Simulation summary

## second transition structure for H2O2 oxidation of the Si-Ge bond in water, Si(GeH3)(OH)F-GeH3 cluster representing SiGe, 3 further explicit waters, etchant at 1 mol/L, multistep oxidation; at this point: Ge-O forms, Si-Ge breaks, O-O breaks and H transfer
B3LYP-D4/C-PCM results
silicon–germanium separation along the bond to the leaving group: 2.503 Å
magnitude of the unstable-mode frequency: 492 cm^-1

## third transition state in the aqueous cleavage of the Si-Ge bond of Si(OH)-Ge at a corner of a ten-atom cage cut from silicon and capped with H, as on a (111) face, with Si elsewhere (a cluster model of SiGe) by F⁻, 3 further explicit waters, etchant at 1 mol/L, associative path; at this point: H transfer
B3LYP-D4/C-PCM results
silicon–germanium separation along the bond to the leaving group: 4.111 Å
magnitude of the unstable-mode frequency: 1440 cm^-1

## second transition state for Si–Ge bond cleavage in the SiGe cluster model SiH(OH)2-GeH3 by HF and H3O⁺ in aqueous solution, 3 further explicit waters, etchant at 1 mol/L, its parts already together, associative path; at this point: Si-Ge breaks
B3LYP-D4/C-PCM results
silicon–germanium separation along the bond to the leaving group: 3.245 Å
magnitude of the unstable-mode frequency: 78 cm^-1

## first intermediate for Si-Ge bond breaking with aqueous OH⁻ as the etching species (SiGe represented by the Si(GeH3)(OH)F-GeH3 cluster), 3 further explicit waters, etchant at 1 mol/L, associative path; at this point: adduct
B3LYP-D4/C-PCM results
silicon–germanium separation along the bond to the leaving group: 2.408 Å

## second intermediate in the aqueous cleavage of the Si-Ge bond of Si(OH)2-Ge on an edge of a ten-atom cage cut from silicon and capped with H, as on a (100) face, with Si elsewhere (a cluster model of SiGe) by OH⁻, 3 further explicit waters, etchant at 1 mol/L, associative path; at this point: with the bond broken and a new group on the center
B3LYP-D4/C-PCM results
silicon–germanium separation along the bond to the leaving group: 4.310 Å